[r2SCAN] tetragonal PuCoBC in P4/nmm, No. 129: enthalpy of formation = -0.34 eV atom⁻¹
[r²SCAN+rVV10] monoclinic Ni(H₂PO₂)₂·6H₂O in C2/c, No. 15: Ni magnetic moment = 1.71 μ_B
[r2SCAN] orthorhombic PbPa₂F₁₁ in Ibam, No. 72: magnetic moment per atom = 0.07 μB per atom
[HSE06] orthorhombic SrNb₆O₁₆ in Amm2, No. 38: theoretical Eg = 3.13 eV
[r²SCAN+rVV10 shifted to the HSE06 gap] trigonal NaCuZrCl₆ in P3̄1c, No. 163: theoretical E_onset − Eg = 0.02 eV, threshold energy for direct absorption of 10 per micrometer = 2.74 eV, direct optical absorption coefficient α at λ = 589 nm = 0.00 per μm, η_max of an ideal 0.5 μm thick solar cell (direct transitions only) = 7.1 %
[r2SCAN] monoclinic YBO₃: mean Bader charge on yttrium atoms = 2.30 e, mean Bader charge on boron atoms = 2.43 e, mean Bader charge on oxygen atoms = -1.58 e
[r2SCAN] tetragonal Ag₂SnF₆ in P4₂/mnm, No. 136: CBM effective mass = 0.51 mₑ
[r2SCAN] cubic Ca₆In₂O in Fm3̄m, No. 225: R at λ = 450 nm = 51 %, R at λ = 550 nm = 50 %, R at λ = 633 nm = 56 %, R at λ = 650 nm = 57 %